First-principles data

BHF(a) → BF(a) + H(a) on the Mo(321) facet by harmonic transition-state theory on rev-vdW-DF2 (remark: this method missed its lab check on barriers) => log10(k_1/s⁻¹), forward step, T = 200 °C 12.0, log10(k_1/s⁻¹), forward step, T = 300 °C 12.2, log10(k_1/s⁻¹), forward step, T = 400 °C 12.3, log10(k_rev/s⁻¹) at 300 °C, per site at unit coverages 8.1
reaction CH3C(CH2)C(CH3)CH3* → dmbd* + H* on Ru(0001), dmbd: 2,3-dimethylbutadiene by harmonic transition-state theory on r²SCAN+rVV10//rev-vdW-DF2 (remark: the same calculation in rev-vdW-DF2 missed its lab check on barriers) => log10(k_1/s⁻¹), forward step, T = 200 °C 11.6, log10(k_1/s⁻¹), forward step, T = 300 °C 11.8, log10(k_1/s⁻¹), forward step, T = 400 °C 11.9, log10(k_rev/s⁻¹) at 300 °C, per site at unit coverages 4.8
surface reaction Rh(CH₂CHCH₂)(CO)₂(ads) + O(ads) → Rh(CH₂CHCH)(CO)₂(ads) + OH(ads) on Rh(111) by harmonic transition-state theory on rev-vdW-DF2 (remark: this method missed its lab check on barriers) => log10(k_f/s⁻¹) at 200 °C, per site at unit coverages -0.8, log10(k_f/s⁻¹) at 300 °C, per site at unit coverages 1.5, log10(k_f/s⁻¹) at 400 °C, per site at unit coverages 3.2, log10(k_rev/s⁻¹) at 300 °C, per site at unit coverages 2.2